First-principles data

Task: estimate the r²SCAN result for SrSc2F8 in C2/m.
Answer: ρ 4.31 g/cm3, formation energy with respect to competing phases 13 meV atom⁻¹ and cohesive energy Ec 5.79 eV/atom

Q: What does r2SCAN+U give for BeMnAl2O6 in P-1?
A: The ρ is 4.17 g/cm3 and the formation energy with respect to competing phases is 39 meV atom⁻¹.

Task: estimate the r²SCAN result for Rb2Hg3F9 in P-3m1.
Answer: ρ 5.94 g/cm3, cohesive energy Ec 2.71 eV/atom and D(EF) 0.267 per eV per atom

Task: estimate the r2SCAN+rVV10 result for LiFeCl3 in Amm2.
Answer: ρ 2.85 g/cm3, formation energy with respect to competing phases 21 meV atom⁻¹ and cohesive energy Ec 3.62 eV/atom

Q: What does r²SCAN give for LuNi in I41/amd?
A: The ρ is 10.49 g/cm3, the formation energy with respect to competing phases is 11 meV atom⁻¹, the cohesive energy Ec is 4.93 eV/atom and the D(EF) is 0.69 per eV per atom.

Task: estimate the r²SCAN result for La2Ni6Zn11 in R32.
Answer: ρ 7.96 g/cm3, cohesive energy Ec 3.03 eV/atom and D(EF) 0.54 per eV per atom

Q: What does r2SCAN+rVV10 give for anhydrous lithium hydroxide in Imm2?
A: The ρ is 1.88 g/cm3 and the cohesive energy Ec is 3.83 eV/atom.
In the lab, LiOH (P4/nmm) shows a density of 1430 kg/m³ and a cohesive energy of 3.8387 eV per atom (298 K).

Task: estimate the r2SCAN+U result for Rb2CuCrF6 in Fm-3m.
Answer: ρ 4.66 g/cm3

Task: estimate the r²SCAN result for Rb2O3(ClO4) in Imm2.
Answer: ρ 3.16 g/cm3, formation energy with respect to competing phases 48 meV atom⁻¹ and cohesive energy Ec 2.96 eV/atom

Q: What does r²SCAN give for Cs2NiIrO6 in P-3m1?
A: The ρ is 5.78 g/cm3 and the cohesive energy Ec is 4.17 eV/atom.

Task: estimate the r2SCAN+U result for NiCo2Cl6 in P-3m1.
Answer: ρ 3.29 g/cm3 and formation energy with respect to competing phases 2 meV atom⁻¹

Q: What does r²SCAN give for CsCuBr2 in Cmcm?
A: The ρ is 4.74 g/cm3, the formation energy with respect to competing phases is 42 meV atom⁻¹ and the cohesive energy Ec is 2.99 eV/atom.

Task: estimate the r2SCAN+rVV10 result for MgNi2Bi4 in Cmcm.
Answer: ρ 9.68 g/cm3, formation energy with respect to competing phases -26 meV atom⁻¹, cohesive energy Ec 3.23 eV/atom and D(EF) 0.41 per eV per atom

Q: What does r2SCAN+U give for AcBi2NiReO9 in P2_1?
A: The ρ is 8.72 g/cm3 and the formation energy with respect to competing phases is 87 meV atom⁻¹.

Q: What does r2SCAN+rVV10 give for YbBrF in P4/nmm?
A: The ρ is 7.82 g/cm3, the formation energy with respect to competing phases is -63 meV atom⁻¹ and the cohesive energy Ec is 4.73 eV/atom.

Q: What does r²SCAN give for V2BeB2 in P4/mbm?
A: The ρ is 4.96 g/cm3, the formation energy with respect to competing phases is 139 meV atom⁻¹, the cohesive energy Ec is 5.70 eV/atom and the D(EF) is 0.60 per eV per atom.